## MnNiF4 (Cmmm)
PBE results
lowest q = 0 optical phonon frequency ν_opt (minus sign if imaginary): 71.01 cm⁻¹

## Lu₃InS₄ (Pm3̄m)
SevenNet-0 (machine-learned potential) results
bulk modulus B_0: 79 GPa

## TaVNbCN₂ (Amm2)
r2SCAN results
a-axis length: 5.649 Å
length of lattice vector b: 9.026 Å
unit-cell edge length c: 5.117 Å
density: 9.288 g/cm^3
avg. NN distance r_NN: 2.069 Å
shortest Ta nearest-neighbour distance: 2.156 Å

## Sr₂ZrSnO₆ (I4/m), in the Ba₂ZrSnO₆ lattice
mBJ results
calculated minimum direct band gap: 4.601 eV